Computed values

w-boron nitride | GGA-PBEsol | elastic stiffness c33 1052 GPa | elastic stiffness c44 332.8 GPa | maximum zone-centre phonon frequency ω_max of the modelled cell 1144 cm-1 | Voigt-Reuss-Hill Poisson ratio ν_VRH 0.123 | isotropic aggregate VP 16.09 km/s | transverse wave speed cT in a polycrystalline solid 10.55 km/s [observed: longitudinal speed of sound = 16000 m/s, or 16 km/s (wurtzite, orientational average, inelastic X-ray scattering), transverse speed of sound = 11450 m/s, or 11.45 km/s (wurtzite, orientational average, inelastic X-ray scattering); BN (cubic, F-43m): Poisson's ratio = 0.15]
TiZr2NbN4 in #187 | GGA-PBEsol | elastic stiffness c33 581.6 GPa | elastic stiffness c44 116.0 GPa | Voigt-Reuss-Hill Poisson ratio ν_VRH 0.272 | isotropic aggregate VP 8.196 km/s | transverse wave speed cT in a polycrystalline solid 4.587 km/s | elastic Debye temperature θD 687.7 K
GaAlAs2 in P-4m2, on the lattice of GaAlP2 | GGA-PBEsol | elastic stiffness c33 150.1 GPa | elastic stiffness c44 55.48 GPa | Voigt-Reuss-Hill Poisson ratio ν_VRH 0.340 | isotropic aggregate VP 5.814 km/s | transverse wave speed cT in a polycrystalline solid 2.862 km/s | elastic Debye temperature θD 350.8 K
chalcopyrite Ga2PAs in #122 | GGA-PBEsol | elastic stiffness c33 122.0 GPa | elastic stiffness c44 61.34 GPa | Voigt-Reuss-Hill Poisson ratio ν_VRH 0.242 | calculated Vickers hardness (empirical relation) 7.271 GPa | isotropic aggregate VP 5.443 km/s | transverse wave speed cT in a polycrystalline solid 3.175 km/s
delafossite copper aluminum oxide in #166 | GGA-PBEsol | elastic stiffness c33 585.7 GPa | elastic stiffness c44 39.01 GPa | Voigt-Reuss-Hill Poisson ratio ν_VRH 0.304 | isotropic aggregate VP 7.583 km/s | transverse wave speed cT in a polycrystalline solid 4.025 km/s | elastic Debye temperature θD 623.4 K
strontium nitride chloride in #166 | GGA-PBEsol | elastic stiffness c33 92.74 GPa | elastic stiffness c44 30.17 GPa | Voigt-Reuss-Hill Poisson ratio ν_VRH 0.249 | isotropic aggregate VP 4.810 km/s | transverse wave speed cT in a polycrystalline solid 2.780 km/s | elastic Debye temperature θD 325.7 K
GaBAs2 in R3m | GGA-PBEsol | elastic stiffness c33 227.3 GPa | elastic stiffness c44 58.53 GPa | Voigt-Reuss-Hill Poisson ratio ν_VRH 0.217 | calculated Vickers hardness (empirical relation) 9.774 GPa | isotropic aggregate VP 5.801 km/s | transverse wave speed cT in a polycrystalline solid 3.488 km/s
InBNAs in #160 | GGA-PBEsol | elastic stiffness c33 293.5 GPa | elastic stiffness c44 44.58 GPa | Voigt-Reuss-Hill Poisson ratio ν_VRH 0.269 | isotropic aggregate VP 5.896 km/s | transverse wave speed cT in a polycrystalline solid 3.312 km/s | elastic Debye temperature θD 446.8 K
KYS2 in #166, -0.75% biaxial strain in the (0001) plane | GGA-PBEsol | elastic stiffness c33 81.00 GPa | elastic stiffness c44 29.53 GPa | mean biaxial stress (tension positive) -0.811 GPa | Voigt-Reuss-Hill Poisson ratio ν_VRH 0.241 | isotropic aggregate VP 5.288 km/s | transverse wave speed cT in a polycrystalline solid 3.087 km/s
RhPtNiAl3 in #99 | GGA-PBEsol | elastic stiffness c33 226.7 GPa | elastic stiffness c44 111.5 GPa | direction-averaged Drude plasma frequency 5.397 eV | ħω_p,ab 5.392 eV | free-carrier plasma energy in the c direction 5.406 eV | direction-averaged ρλ 12.13 10⁻¹⁶ Ω m²
InAlN2 in #156, +0.8% biaxial strain in the (0001) plane | GGA-PBEsol | elastic stiffness c33 316.8 GPa | elastic stiffness c44 63.64 GPa | E_strain 1.562 meV atom⁻¹ | mean biaxial stress (tension positive) 2.455 GPa | Voigt-Reuss-Hill Poisson ratio ν_VRH 0.291 | isotropic aggregate VP 6.876 km/s
BeZnS2 in #156, -3% biaxial strain in the (0001) plane | GGA-PBEsol | elastic stiffness c33 215.7 GPa | elastic stiffness c44 37.55 GPa | E_strain 18.36 meV atom⁻¹ | mean biaxial stress (tension positive) -5.855 GPa | Voigt-Reuss-Hill Poisson ratio ν_VRH 0.299 | isotropic aggregate VP 6.721 km/s
Rb2O6IBr in #160 | LDA | elastic stiffness c33 51.48 GPa | elastic stiffness c44 24.12 GPa | maximum zone-centre phonon frequency ω_max of the modelled cell 783.9 cm-1 | excess enthalpy over a mechanical mixture of R3m RbO3Br and R3m RbO3I 12.65 meV atom⁻¹ | Voigt-Reuss-Hill Poisson ratio ν_VRH 0.234 | isotropic aggregate VP 3.672 km/s
Ni3Pb2Se2 shandite | GGA-PBEsol | elastic stiffness c33 116.1 GPa | elastic stiffness c44 37.57 GPa | Voigt-Reuss-Hill Poisson ratio ν_VRH 0.329 | isotropic aggregate VP 3.329 km/s | transverse wave speed cT in a polycrystalline solid 1.682 km/s | elastic Debye temperature θD 213.3 K
InAlP2 in #156 | GGA-PBEsol | elastic stiffness c33 153.2 GPa | elastic stiffness c44 30.22 GPa | Voigt-Reuss-Hill Poisson ratio ν_VRH 0.290 | calculated Vickers hardness (empirical relation) 5.587 GPa | isotropic aggregate VP 5.804 km/s | transverse wave speed cT in a polycrystalline solid 3.158 km/s
RuIr in #123, on the lattice of NbIr | GGA-PBEsol | elastic stiffness c33 384.5 GPa | elastic stiffness c44 188.1 GPa | direction-averaged Drude plasma frequency 8.903 eV | ħω_p,ab 9.056 eV | free-carrier plasma energy in the c direction 8.589 eV | direction-averaged ρλ 4.179 10⁻¹⁶ Ω m²